We ran PBE0 on half-Heusler TiNiGe in F-43m and found that its volume is 14.6 Å³/atom.